Computed values

With rev-vdW-DF2, we obtain for the reaction Al(CH3)F2* → Al(CH3)F* + F* on Ru(0001) (remark: this method puts whole depositions too far uphill) a reaction energy for separately adsorbed reactants and products of 0.73 eV.
With rev-vdW-DF2//r2SCAN+rVV10, we obtain for the etch step *MoF + *F → MoF2(g) (the Mo is an adatom, and takes F from the terrace) on Mo(110) with 0.9 F/nm² on the terrace (A = 1.12 nm² per surface cell) (remark: not checked against measurements; the open-shell product is less sure) an overall reaction energy to the desorbed products of 5.16 eV, a ΔE_des of the gaseous product of 4.79 eV and a desorption energy of the gas-phase product from its most stable adsorbed configuration found of 5.48 eV.
Calculations on the reaction O-SiH2(NEt2)* + H → O-SiH2(NEtCHMe)* + H2 (hydrogen abstraction by a radical; following O-H* + SiH2(NEt2)2 → O-SiH2(NEt2)* + HNEt2; the grafted Si is bonded to one O of the surface) on (101) surface of α-cristobalite SiO2 with 4.9 Q³ silanols per nm² (lateral cell size 1.63 nm²) with HSE06-D3(BJ)//r2SCAN+rVV10 (remark: not checked against measurements) yield a ΔE from infinitely separated reactants to infinitely separated products of -0.37 eV, an energy change on going from infinitely separated reactants to surface-bound products, before any desorb of -0.43 eV and a volatile by-product desorption energy of 0.06 eV.